First-principles data

TaSi3C4 [Cm], +0.5% biaxial strain in the (100) plane by PBE => maximum first-shell Ta–neighbour separation r_max 2.737 Å, out-of-plane strain normal to (100) -0.364 %
La2NbO8Ta [C2], under biaxial strain of -0.75% in the (100) plane by r2SCAN => maximum first-shell Ta–neighbour separation r_max 1.940 Å, out-of-plane strain normal to (100) 0.620 %
C2Nb2TaV [Cm], +2.4% strain applied along the [100] axis by r2SCAN => maximum first-shell Ta–neighbour separation r_max 2.168 Å, mean strain normal to the load axis -0.785 %
TaNb3O8 [Pmmm] by r2SCAN => maximum first-shell Ta–neighbour separation r_max 2.055 Å